Simulation summary

| compound | symmetry | system | theory | remark | result |
|---|---|---|---|---|---|
| zinc-blende gallium arsenide | F4̄3m | selenium substitutional on arsenic complexed with a gallium-site vacancy, charge -2, atom: As with 3 Ga at 2.42 to 2.43 Å, 2.2 Å from the defect | r²SCAN | - | net Bader charge on As in the ground state -0.51 e; change in As Bader charge relative to the perfect crystal 0.16 e |
| carbon (C) | Fd3̄m | mercury on a lattice site, +1 charge state, S = 3/2, nearly tetrahedral (Td) symmetry | DD-PBE0 on HSE06 geometries | - | integrated spin density summed over all C sites 2.62 electrons; integrated spin density summed over all Hg sites 0.38 electrons |
| amorphous In-Ga oxide (In:Ga = 1:5) | - | O atom (bonded to 2 In and 1 Ga; 3.82 Å from the defect) at interstitial H (charge -1; as a hydroxyl; nearest metals Ga at 2.5 Å, In at 2.7 Å, Ga at 2.7 Å, Ga at 2.9 Å and Ga at 2.9 Å) | LAK on r2SCAN geometries | such values missed their lab check; a learned potential made the glass; metals trap two of the electrons, and in HSE06 such forms are almost never as stable as charge +1 | C_Q (e²qQ/h) of ¹⁷O 4.60 MHz |
| non-crystalline In-Ga oxide of metal composition In:Ga = 1:1 | - | In atom (neighbours O at 2.05, 2.06, 2.10, 2.27 and 2.30 Å; nearest metal Ga at 2.90 Å; 3.81 Å from the defect) at an O vacancy (charge +1; the missing O was bonded to 1 In and 2 Ga; nearest metals Ga at 1.6 Å, In at 2.1 Å, Ga at 2.8 Å, In at 3.4 Å and Ga at 3.5 Å) | r²SCAN | a learned potential made the glass | s contribution to the local spin moment in the PAW sphere 0.004 electrons; spin-up minus spin-down p occupancy of the atom's PAW sphere 0.002 electrons; atomic d spin population ρd within the PAW radius 0.000 electrons |
| outward diffusion of O at the Si-terminated TaSi2(10-12) surface | - | the most weakly bound atom of an adsorbed layer of 9.8 O atoms/nm² (10 per cell), with the others left on the surface, from its most stable site 2.15 to 4.3 Å deep to that up to 2.15 Å deep | BEEF-vdW on rescaled rev-vdW-DF2 geometries | not checked against measurements; the saddle leads to a state with a displaced host atom; not the effective barrier, as the route passes a lower minimum that would trap the atom | transition-state energy relative to the initial state, excluding zero-point energy 0.71 eV |
| zinc-blende indium phosphide | F4̄3m | carbon substitutional on phosphorus complexed with a phosphorus-site vacancy, charge 0, C1 symmetry, local vibrational mode: the 3rd highest of 3, mainly a stretch of In-C | HSE06 at r2SCAN's lattice | - | harmonic vibrational frequency (64-site supercell, single k-point) 483 cm^-1 |
| the third transition state in the aqueous cleavage of the Si-H bond of Si(SiH3)2F-H (a cluster model of silicon) by NH2O⁻ | - | 3 further explicit waters, etchant at 1 mol/L, associative path; at this point: Si-H breaks and H transfer | B3LYP-D4/C-PCM | - | length of the Si–H bond to the leaving group 1.878 Å; magnitude of the imaginary vibrational frequency 960 cm^-1 |
| the reaction Rh(EtCp)(cod)* + O* → Rh(EtCp)* + cyclo[CH(O)CH2CH2CHCHCH2CH2CH]* on Rh(211) precovered with 7.9 O per nm² | - | 1.78 nm² cell, cod: 1,5-cyclooctadiene | optB88-vdW//rev-vdW-DF2 | the same calculation in rev-vdW-DF2 missed its lab check on clean surfaces' barriers; the layer rearranges into a higher form than its reference, and a lower one may exist; the barrier may be too high, as the path starts above the reactants' lowest state; only an estimate, as no saddle converged | activation energy Ea (reference: reactants adsorbed separately) 2.23 eV |
| non-crystalline Ga-Zn oxide of metal composition Ga:Zn = 1:5 | - | O atom (bonded to 1 Ga and 2 Zn; 2.98 Å from the defect) at an O vacancy holding one H (charge -1; as H on metal; the missing O was bonded to 1 Ga and 3 Zn; nearest metals Ga at 1.6 Å, Zn at 1.8 Å, Zn at 2.1 Å, Zn at 2.7 Å and Ga at 3.2 Å) | r²SCAN | not checked against measurements; a learned potential made the glass; metals trap two of the electrons, and in HSE06 such forms are almost never as stable as charge +1; without the cell's charged background, about 0.2 eV higher per unit of positive charge; with the core hole its sign may differ | O 1s binding energy shift in the initial-state approximation, relative to the O mean in the pristine film -0.34 eV; initial-state O 1s core-level binding energy shift relative to the same atom in the defect-free structure -0.06 eV |
| solid Ti(C9H19O4Si2)2(OSiMe3)2 (C9H19O4Si2 has SMILES C[Si](C)(C)OC(=O)C=C([O-])O[Si](C)(C)C) | - | C2/c molecular solid, 2 f.u. in each primitive cell, hypothetical packing borrowed from the analogous zirconium compound | rev-vdW-DF2 | - | Ti-O bond length (avg.) 1.973 Å; shortest H···H contact between neighboring molecules 2.28 Å; closest intermolecular C···H contact 2.87 Å; closest intermolecular O···H contact 2.69 Å |
| diamond cubic Si | Fd-3m | W on Si's site, charge -1, spin 1/2, about D2d symmetry, nucleus: Si with 4 Si at 2.35 to 2.36 Å, 7.71 Å from the atom with the most spin, mean of 4 alike | DD-PBE0 on HSE06 geometries | - | spin density integrated over the atom's Voronoi cell 0.002 electrons |
| ZrSiO4 | I41/amd | N on O's site, charge +3, spin 1, about C1 symmetry, nucleus: N with 1 O at 1.29 Å and 2 Zr at 2.54 to 2.89 Å, part of the defect and with the most spin | r2SCAN on HSE06 geometries | this charge is never the stable one; a lower, rearranged state exists | CQ(¹⁴N) 2.66 MHz; spin density integrated over the atom's Voronoi cell 1.477 electrons |
| aqueous cleavage of the Si-O bond of Si-OH at a corner of the cage Si4O6, whose other corners bear H (a cluster model of SiO2) by water (helped by H3PO4) | - | associative pathway, 3 additional explicit waters, etchant concentration 1 mol/L | ωB97M-V/C-PCM//B3LYP-D4 | this method missed its lab check; the change with temperature is unreliable; a structure keeps a stray imaginary mode | log10 of the pseudo-first-order Eyring rate constant per bond in s⁻¹ at 80 °C and 1 mol/L etchant 1.3; log10 of the pseudo-first-order Eyring rate constant per bond in s⁻¹ at 160 °C and 1 mol/L etchant 1.4 |
| OH/H₂O-terminated GaN(0001) (3:1 ratio, one ligand on every top Ga) | - | etch step *Ga + *OH + HCl(g) + H2O(g) → *Ga-Cl + H2O(g) + H2O(g) (HCl turning OH into H2O, with H2O as the proton's relay), 1.05 nm² surface cell | HSE06-D3(BJ)//r2SCAN+rVV10 | not checked against measurements; a barrierless path may exist; the polar slab has an unscreened field; the saddle may be that of another motion; the surface is metastable, as it has a lower form | Ea from an intermediate 0.63 eV; transition-state energy relative to the separated reactants -0.98 eV; reverse barrier from an intermediate 0.60 eV |
| a free-standing (101) film of 8 cation layers cut from polar orthorhombic (Pca21) HfO2 | - | polar axis c, with 1 × (O added as a peroxide) on each face per 36 Å² cell | one-shot HSE06 on r2SCAN+rVV10 orbitals and geometries | not checked against measurements; it may have no barrier to the lower form; only metastable; the k-mesh can miss a band edge | electron affinity from the bulk CBM at the positive polar surface 0.74 eV |
| non-crystalline In–Ga–Zn oxide with [In]:[Ga]:[Zn] = 3:1:1 | - | Zn atom (bonded to 4 O; 2.98 Å from the defect) at an O vacancy with one H 3.6 Å away (charge -1; as H on metal; the missing O was bonded to 2 In and 1 Zn; the metals nearest to the vacant site are In at 1.6 Å, In at 2.1 Å, In at 2.2 Å, Zn at 2.6 Å and Zn at 3.1 Å) | LAK on r2SCAN geometries | such values missed their lab check; a learned potential made the glass; it may ionize in a larger cell; metals trap two of the electrons, and in HSE06 such forms are almost never as stable as charge +1 | C_Q (e²qQ/h) of ⁶⁷Zn 21.4 MHz |